Simulation summary

According to DFT (PBEsol), Mo randomly substituted for Al in aluminum (Fm-3m) (2.9 defects per 100 lattice sites) has a shortest Mo–Mo distance of 2.87 Å, a minimum Mo–Al nearest-neighbor distance of 2.66 Å and a shortest Al–Al distance of 2.66 Å.
At the hybrid DFT (HSE06) level, an Ir-on-Si substitution (Ir_{Si}) in 4H-silicon carbide (P6_3mc) (4H polytype, charge -2, spin 3/2, on the hexagonal site of Si, about C3v symmetry, nucleus: C with 4 Si at 1.88 to 1.90 Å, 4.77 Å from the atom with the most spin, mean of 3 alike) shows an isotropic ¹³C hyperfine coupling constant of 6.65 MHz, a b(¹³C) (where A∥ = a + 2b) of 0.70 MHz, a net spin within the atom's Voronoi cell of 0.020 electrons, a s contribution to the site's PAW-sphere spin magnetisation of 0.003 electrons and a PAW-sphere p spin population of the atom of 0.010 electrons.
According to RPBE ΔSCF on r2SCAN+rVV10 geometries, a Cl atom (in ClMoO2; bonded to Mo) of reacted MoO2Cl2 (split into ClMoO2 (on Ni) and Cl (on Ni)) on bare Ni(111) (coverage 1.20 per nm²) (remark: not checked against measurements; other products may be lower) has a ΔBE(Cl 2p3/2) vs. Cl bonded to Mo in MoO2Cl2(g) (adsorbate-free surface work function Φ added) of -3.04 eV.
According to r2SCAN+rVV10, tetragonal (P4mm) PbZr0.5Ti0.5O3(001) sandwiched between short-circuited Rh(001) electrodes (17 cation planes thick, ending in PbO, ordered alloy, fcc Rh strained to fit the film, single domain, at the interface that the polarization points away from) (remark: not checked against measurements; the electrode is strained by up to 6.0%; an interface reacted) has a number of contacts per unit area between film O and electrode Rh atoms of 15.7 per nm², a closest O(film)···Rh(electrode) contact of 1.95 Å, an average contact length d_avg from oxygen in the film to rhodium in the electrode of 2.14 Å, a number of contacts per unit area between film Pb and electrode Rh atoms of 12.6 per nm², a closest Pb(film)···Rh(electrode) contact of 3.01 Å and an average contact length d_avg from lead in the film to rhodium in the electrode of 3.03 Å.
According to r2SCAN molecular dynamics, the recoil ejection of Zr from the surface of uncovered (-111) face of ZrO2 in the monoclinic phase (kick along the outward normal to the Zr atom, which has 6 Zr-O bonds to the surface and lies 0.90 Å below the highest atom, 1.33 nm² cell at 0 K, one trajectory after a recoil of 18.23 eV, the departing fragment being the kicked atoms with any ligands that hung on them, less any that have broken away) has a total on-site magnetic moment of the departing fragment's atoms at 104.51 fs of 0.00 μB, a total on-site magnetic moment of the departing fragment's atoms at 140.74 fs of 0.00 μB, a total on-site magnetic moment of the departing fragment's atoms at 179.33 fs of 0.00 μB and a total on-site magnetic moment of the departing fragment's atoms at 222.34 fs of 0.00 μB.
At the HSE06 on r2SCAN geometries level, an O atom (bonded to 4 In; 3.89 Å from the defect) at interstitial H (charge +1; as a hydroxyl; nearest metals Zn at 2.3 Å, Zn at 2.4 Å, In at 2.7 Å, Zn at 2.9 Å and Zn at 3.2 Å) in a-InZnO (In:Zn = 1:3) (remark: such values missed their lab check; a learned potential made the glass; includes a lasting rearrangement of the glass) shows an electric quadrupole coupling constant C_Q of the O-17 nucleus of 2.42 MHz.
According to LAK on r2SCAN geometries, an O atom (bonded to 2 Ga and 1 Zn; 3.74 Å from the defect) at interstitial H (charge +1; as a hydroxyl; nearest metals Ga at 2.4 Å, Ga at 2.4 Å, Ga at 2.6 Å, Ga at 2.9 Å and Ga at 2.9 Å) in a-GaZnO (Ga:Zn = 2:1) (remark: such values missed their lab check; a learned potential made the glass; includes a lasting rearrangement of the glass) has an electric quadrupole coupling constant C_Q of the O-17 nucleus of 3.94 MHz.
At the transition-state theory on HSE06-D3(BJ)//r2SCAN+rVV10 with a ωB97M-V cluster correction level, the etch step (*CH2)Si(CH3)3 + HCl(g) → *CH3 + SiCl(CH3)3(g) (HCl breaking the last Si-C back bond) on α-cristobalite SiO2(101) with 4.9 single silanols per nm² (1.63 nm² cell) (remark: r2SCAN+rVV10 missed its lab check on barriers; this method's largest rise lies between other states) shows a log base 10 of the number of barrier crossings per second per open site from the gas at 25 °C and 1 Torr of -11.6, a log base 10 of the number of barrier crossings per second per open site from the gas at 250 °C and 1 Torr of -5.7, a log base 10 of the number of barrier crossings per second per open site from the gas at 600 °C and 1 Torr of -2.5, a log₁₀[k(25 °C)/s⁻¹] for reaction from the adsorbed complex of -6.0, a log₁₀[k(250 °C)/s⁻¹] for reaction from the adsorbed complex of 1.8 and a log₁₀[k(600 °C)/s⁻¹] for reaction from the adsorbed complex of 6.0.
At the HSE06+rVV10 on r2SCAN+rVV10 geometries level, an In adatom on monolayer 1H-MoS2 (free-standing, one S vacancy in the upper face) under 2% biaxial tension (remark: the same calculation in r2SCAN+rVV10 missed its lab check; the top is a crossing of two electronic states) shows a saddle-point energy for passing through, measured from the free-atom limit of 2.31 eV and a relative energy of the pass-through transition state (zero: adatom on pristine sheet) of 4.16 eV.
According to DD-PBE0 on r2SCAN geometries, an extra Ti atom in organosilicate glass (SiCOH) with CH2 as a quarter of its bridges (charge +1, Fermi level at mid-gap, mean over cells' lowest sites) (remark: not checked against measurements; the glass is a bond-switching model) has an insertion energy relative to an isolated Ti atom of -2.91 eV.
According to hybrid DFT (HSE06), near-interface Si dangling bond (N3 backbonds) + CH3, Si3N4 on polar GaN (1.0 Å inside the a-Si3N4 layer, measured from interface 2 with the N-face (000-1) of GaN) (remark: one site in one model; the site was built around H, so may be tight; a lower structure may be missing; not checked against measurements) has a passivation reaction energy (negative if exothermic) exchanging atoms with graphite and H2 molecules (Fermi level at mid-gap of GaN) of -0.01 eV and a ΔEr of passivation by CH4 releasing 1/2 H2 (ΔEr < 0 exothermic), EF = midgap of GaN of 1.36 eV.
At the PBEsol ΔSCF on r2SCAN+rVV10 geometries level, a surface Zn atom (bonded to 3 S, and to N of the adsorbate; 2.0 Å below the adsorbate-free surface's top heavy atom) beside reacted aniline (bonded to the surface, from which H2S came loose) on zinc-blende ZnS(110), with one H2S for each top Zn, a third of them split into SH and H (coverage 0.82 per nm²) (remark: its lab check passed, but had no case like this; the surface is metastable, as it has a lower form; other products may be lower) shows an EB(Zn 2p3/2) − EB(substrate Zn 2p3/2) of 0.18 eV.